First-principles data

Compound	System	Theory	Remark	Ground-state partial charge on Ir from Bader analysis [e]	Final-state Bader charge of Ir, including the core-hole charge [e]
clean Ir(111) surface	surface Ir atom (bonded to 9 Ir, and to 2 O of the adsorbate; 0.1 Å above the adsorbate-free surface's top heavy atom) beside the adsorbed product of the step O2 → O* + O* (O2 dissociates at its O-O bond), adsorbed at an areal density of 0.98/nm²	r2SCAN on r2SCAN+rVV10 geometries	the product may have lower forms	0.41	0.24